At the ωB97X-D3(BJ) level, gaseous IrCl2Br (name: bromodichloroiridium) shows a ZPE correction of 0.089 eV.
According to ωB97X-D3(BJ), gaseous Ir(O2CH)3⁻ (doublet, anion of: tris(formato)iridium) has a ZPE correction of 1.947 eV.
At the ωB97X-D3(BJ) level, gaseous P(OH)2 (name: dihydroxophosphorus) shows a ZPE correction of 0.755 eV, a lowest harmonic wavenumber ν̃_min of 186 cm⁻¹ and a highest ν_harm of 3875 cm⁻¹.
According to ωB97X-D3(BJ), gaseous AsCl2(NCO) (name: dichloro(isocyanato)arsine) has a ZPE correction of 0.448 eV, a lowest harmonic wavenumber ν̃_min of 23 cm⁻¹ and a highest ν_harm of 2328 cm⁻¹.